Calculated properties

a slab model of the orthorhombic Pca21 HfO₂ (001) surface (free-standing, 2 cation layers) (2 H₂O added per 26 Å² cell on each of the two surfaces, polar c axis, (+) and (−) faces those of the as-cut slab) was studied in r2SCAN+rVV10 (remark: not checked against measurements), where its relative energy of the parent bulk polymorph, referenced to bulk monoclinic P21/c equals 44.8 meV per cation.

a free-standing (100) film of 5 cation layers cut from cubic (Fm-3m) ZrO2 (bare, held to its symmetry) was studied in HSE06 on r2SCAN+rVV10 geometries (remark: not checked against measurements), where its relative energy of the parent bulk polymorph, referenced to bulk monoclinic P21/c equals 169.9 meV per cation.

a free-standing (001) film of 6 cation layers cut from tetragonal (P42/nmc) Hf0.5Zr0.5O2 (indexed on a 3.6 × 3.6 × 5.2 Å cell, Hf and Zr in alternate planes, with 2 NH3 taken up on each face per 26 Å² cell) was studied in HSE06 on r2SCAN+rVV10 geometries (remark: not checked against measurements), where its relative energy of the parent bulk polymorph, referenced to bulk monoclinic P21/c equals 124.3 meV per cation.